[rev-vdW-DF2] otherwise H-terminated Si(001)-2×1, band of the symmetric Si-H stretch of SiH3 bonded to Si (2 modes per cell) at the reacting site after the step Si2H6(g) → SiH3* + SiH3* (at the two atoms of one dimer (bare Si and bare Si)), 2.4 nm² cell (remark: not checked against measurements; the product may have lower forms): infrared intensity I⊥ (per cell, field perpendicular to the surface plane) = 40 km/mol
[r2SCAN+rVV10] hydroxylated (101) face of α-cristobalite SiO₂ with 4.9 OH nm⁻² present as single silanols, band of the C-N stretch of N bonded to C and Mo (mixed with the skeletal bend at C bonded to three C and N; Mo-N stretch of N bonded to C and Mo; one mode per cell) at the reacting site after the step O-H* + Mo(NtBu)2(NMe2)2 → O-Mo(NtBu)2(NMe2)* + HNMe2, 1.6 nm² cell (remark: not checked against measurements; the product may have lower forms): infrared intensity I⊥ (per cell, field perpendicular to the surface plane) = 9.0 km/mol